At the DFT (r2SCAN) level, an O atom (neighbours Ga at 1.82 Å (which has 5 O), Ga at 2.05 Å (4 O), In at 2.21 Å (4 O); 2.05 Å from the defect) at an O vacancy holding one H (charge -1; as H on metal; the missing O was bonded to 3 Ga; nearest metals Ga at 1.8 Å, Ga at 2.0 Å, Ga at 2.3 Å, In at 2.8 Å and Ga at 2.9 Å) in amorphous indium gallium zinc oxide with an atomic ratio of In:Ga:Zn = 1:4:1 (remark: such values missed their lab check; a learned potential made the glass; metals trap two of the electrons, and in HSE06 such forms are almost never as stable as charge +1; includes a lasting rearrangement of the glass; the sign means little, as η is near 1) shows a nuclear quadrupole coupling constant C_Q of ¹⁷O of -2.75 MHz and an EFG asymmetry parameter η of 0.92.

According to PBEsol ΔSCF on r²SCAN+rVV10 geometries, an F atom (in CHF2; bonded to C; accepting 2 H bonds from N; one of 2 alike) of reacted CF2 (turned into CHF2 (with H from the slab, on N)) on AlN(0001) with 75% NH₂ and 25% NH₃ on the top-layer Al sites (adsorbate coverage of 1.00 per nm²) (remark: not checked against measurements; the slab has an unscreened polarization field; other products may be lower) has a ΔEB(F 1s) relative to C-bonded F in CF₂ gas of -5.17 eV.

At the DFT (r2SCAN) level, an O atom (bonded to 1 Ga and 2 Zn; 2.84 Å from the defect) at an O vacancy (charge +2; the missing O was bonded to 1 In, 1 Ga and 2 Zn; nearest metals Zn at 2.1 Å, Zn at 2.2 Å, In at 2.4 Å, Ga at 2.5 Å and In at 3.0 Å) in amorphous In-Ga-Zn oxide (In:Ga:Zn = 2:1:3) (remark: such values missed their lab check; a learned potential made the glass) shows a nuclear quadrupole coupling constant C_Q of ¹⁷O of -2.91 MHz and an EFG asymmetry parameter η of 0.73.

According to r²SCAN+rVV10, the reaction Hf(MeCp)2Me(OMe) → Hf(MeCp)2(OMe)* + Me* (Hf(MeCp)2Me(OMe) = methoxo(methyl)bis(methylcyclopentadienyl)hafnium) at a full inhibitor layer of butanethiol (bound by BuSH → C4H9S* + ½ H2; 5.7 per nm²), less one molecule per cell, on clean Ru(0001) surface (slab cell with a surface area of 1.57 nm²) (remark: not checked against measurements; a product has no bond to the surface, and might desorb) has a reaction energy from the separated reactants to the adsorbed products of 0.42 eV.

According to ωB97M-V//ωB97X-D3(BJ), the gas-phase dissociation NiH(acac)⁻ → NiH⁻ + acac (acac: acetylacetonato) (remark: not checked against measurements; a ground state's spin is unsure) has a dissociation energy (T = 0 K) of 4.35 eV.

At the r²SCAN+rVV10 level, an O atom (bonded to H and O; one of 2 alike) of gaseous hydrogen peroxide (H2O2) (free gas-phase molecule) shows an O-H bond distance of 0.97 Å and an O-O bond distance of 1.45 Å.

According to LAK + Boltzmann transport with a constant relaxation time, Cu3P in P-3m1 (r2SCAN structure) (remark: the same calculation in r2SCAN missed its lab check on Hall coefficients for a constant mean free path; the lattice has imaginary phonons at 295 K in one or more functionals; a component's sign depends on the scattering that is assumed) has an ordinary low-field Hall coefficient RH for B ∥ a at 295 K (negative for electrons) of -0.536 ×10⁻¹⁰ m³/C, an initial slope dρ_H/dB of the ordinary Hall resistivity at 295 K for B ∥ c (negative if electron-like) of 1.46 ×10⁻¹⁰ m³/C and a direction-averaged ordinary low-field Hall coefficient RH at 295 K (negative for electrons) of 0.131 ×10⁻¹⁰ m³/C.

According to ωB97M-V//ωB97X-D3(BJ), the reaction WSCl₃⁺(g) → WCl₃⁺(g) + S(g) (remark: not checked against measurements; a ground state's spin is unsure) has a dissociation energy (T = 0 K) of 5.25 eV.

According to a collision-limit estimate on CCSD(T)//PBE0-D3(BJ) with Lindemann falloff, the gas-phase reaction SiI3OH → SiI2OH + I (remark: not checked against measurements) has a log10(k_max / s⁻¹) at 300 °C in 100 Pa N₂, with k_max an upper bound on the rate constant of -9.6.

At the harmonic transition-state theory on RPBE//rev-vdW-DF2 level, *Mo(NH₃)Br₄ → *MoBr₄ + *NH₃ on β-Mo₂N(001) (Mo/N-terminated) (remark: no saddle was found on the path) shows a log10(kf/s⁻¹) at 200 °C of 9.8, a log10(kf/s⁻¹) at 300 °C of 11.1 and a log10(kf/s⁻¹) at 400 °C of 12.1.

According to harmonic transition-state theory on rev-vdW-DF2, the reaction Co(CH2CHCH2)* → Co(CH2CHCH)* + H* on Co/Si-terminated CoSi(100) precovered with 15.4 Si per nm² (1.17 nm² cell) (remark: this method missed its lab check on clean surfaces' barriers; the surface itself rearranges; the layer rearranges into a higher form than its reference, and a lower one may exist; the barrier may be too low, as DFT didn't follow the whole path) has a log10(kf/s⁻¹) at 200 °C of 1.5, a log10(kf/s⁻¹) at 300 °C of 3.5, a log10(kf/s⁻¹) at 400 °C of 4.9 and a base-10 logarithm of the per-site reverse rate constant in s⁻¹ at 300 °C and unit coverages of 3.1.

At the transition-state theory on optB88-vdW//r²SCAN+rVV10 level, the reaction [C5H9O2]* + MoCl5 → Cl* + [C5H9O2]MoCl4 at a full inhibitor layer of pivalic acid (bound by tBuCOOH + OH* → C5H9O2* + H2O; 2.8 per nm²), less one molecule per cell, on amorphous SiO2 with 4.1 OH per nm² (1.45 nm² cell, gas at 10 Pa) (remark: not checked against measurements; a higher saddle may lie on the way; an unconfirmed saddle; one patch of a glass that a learned potential made; the slab has a lower form; with estimated vibrations) shows a log10 k_fwd (k_fwd in s⁻¹, adsorbed reactant) at 400 °C of -4.6.

According to optB88-vdW//rev-vdW-DF2, the reaction Rh(EtCp)(cod)* + O* → Rh(cyclo[C(CHCH3)CHCHCHCH])(cod)* + OH* on Rh(111) (cod: 1,5-cyclooctadiene) (remark: the same calculation in rev-vdW-DF2 missed its lab check; the barrier may be too low, as DFT didn't follow the whole path) has a ΔE‡ from the separately adsorbed reactants of 1.04 eV.

According to rev-vdW-DF2, the reaction AlH* → Al* + H* on Al-terminated θ-CuAl2(001) (remark: this method puts whole depositions too far uphill) has an energy of reaction with all species adsorbed separately of 0.03 eV.

At the r²SCAN + T-matrix and Boltzmann transport level, a C-for-O substitution in monoclinic hafnium dioxide in P2₁/c (3-fold O site, q = -2, 1e20 cm⁻³ defects, no phonon-carrier scattering, isotropic average) (remark: this method missed its lab check on dopants that give free carriers; the defect's scattering is probably a little low; the host's anharmonic force constants fit less well than usual) shows a lattice thermal conductivity (LTC) at T = 200 K of 16.7 W m-1 K-1, a lattice thermal conductivity (LTC) at T = 400 K of 8.45 W m-1 K-1 and a lattice thermal conductivity (LTC) at T = 600 K of 5.87 W m-1 K-1.

According to ωB97M-V//ωB97X-D3(BJ), MoOCl₄ + CO → MoCl₄ + CO₂ (O transfer, gas phase) has a quantum tunnelling correction factor at 100 °C from the Eckart model for the singlet pathway's highest transition state of 1.3, a quantum tunnelling correction factor at 200 °C from the Eckart model for the singlet pathway's highest transition state of 1.1, a quantum tunnelling correction factor at 300 °C from the Eckart model for the singlet pathway's highest transition state of 1.1 and a quantum tunnelling correction factor at 400 °C from the Eckart model for the singlet pathway's highest transition state of 1.1.